First-principles data

In2SnSe4 (R-3m) by rVV10 => average DOS within approximately ±0.2 eV of the Fermi level 0.102 states/eV per atom, modulus of rigidity (Hill average) 13.95 GPa, Young's modulus E in the Hill approximation 37.44 GPa, elastic modulus C11 74.29 GPa, elastic modulus C12 38.16 GPa, elastic modulus C13 25.18 GPa
Al3Cu3NbTa (P4mm) by HSE => average DOS within approximately ±0.2 eV of the Fermi level 0.346 states/eV per atom, modulus of rigidity (Hill average) 67.44 GPa, Young's modulus E in the Hill approximation 174.6 GPa, elastic modulus C11 208.5 GPa, elastic modulus C12 119.2 GPa, elastic modulus C13 105.3 GPa
Ta2Hf3Sc (P-62m) by r²SCAN => average DOS within approximately ±0.2 eV of the Fermi level 1.100 states/eV per atom, isotropically averaged Drude plasma energy 2.828 eV, Drude ħω_p (ab-plane component) 2.814 eV, free-carrier plasma energy in the c direction 2.857 eV, directionally averaged resistivity–mean free path product 14.69 10⁻¹⁶ Ω m², basal-plane ρλ 15.31 10⁻¹⁶ Ω m²
PtCaP (P63/mmc) by MS-B86bl => average DOS within approximately ±0.2 eV of the Fermi level 0.450 states/eV per atom
Zn6CuMn (P4/mmm) by LDA (VWN) => average DOS within approximately ±0.2 eV of the Fermi level 0.345 states/eV per atom, spin polarization P close to the Fermi level -24.75 %, maximum spin magnetic moment on a single atom 2.963 Bohr magnetons
CuPdSc (Cmcm) by r²SCAN => average DOS within approximately ±0.2 eV of the Fermi level 0.670 states/eV per atom, isotropically averaged Drude plasma energy 4.626 eV, directionally averaged resistivity–mean free path product 12.04 10⁻¹⁶ Ω m²
SrPtZnAl2 (I4mm) by r²SCAN => average DOS within approximately ±0.2 eV of the Fermi level 0.497 states/eV per atom
PtSrBaI (P21/m) by optB88-vdW => average DOS within approximately ±0.2 eV of the Fermi level 0.389 states/eV per atom
V2W (I4/mmm) by r2SCAN+rVV10 => average DOS within approximately ±0.2 eV of the Fermi level 1.129 states/eV per atom, Fermi velocity averaged over the Fermi surface 4.307 10⁵ m/s
Ti3Cu2Al3 (P3m1) by r²SCAN => average DOS within approximately ±0.2 eV of the Fermi level 0.494 states/eV per atom, spin polarization P close to the Fermi level -26.24 %, maximum spin magnetic moment on a single atom 1.112 Bohr magnetons
PbGeP2 (I-42d) by GGA-PBEsol => average DOS within approximately ±0.2 eV of the Fermi level 0.043 states/eV per atom
Sn3TeSe5 (R3), on the lattice of Pt3TeSe5 by rVV10 => average DOS within approximately ±0.2 eV of the Fermi level 0.361 states/eV per atom